DFT results

formula  case  method  remark  result
zinc blende GeSi  B substituting for Si, ordered structure, -1 charge state, electron-phonon scattering neglected  PBEsol (partly with r2SCAN force constants) + T-matrix and Boltzmann transport  the same calculation in r2SCAN missed its lab check on dopants that give free carriers; the real, disordered material conducts heat much less well  critical defect density nc for a 10% loss of lattice thermal conductivity (LTC) at 300 K 3.6e+19 cm⁻³; critical defect density nc for a 50% loss of lattice thermal conductivity (LTC) at 300 K 7.3e+20 cm⁻³
I–Re pair (neutral atoms, isolated)  lowest-energy spin-unrestricted solution found  scalar-relativistic PBE0  unlike r2SCAN's  twice the total spin projection (2S_z) at 0.6 Å 2; twice the total spin projection (2S_z) at 1.6 Å 4; twice the total spin projection (2S_z) at 2.4 Å 4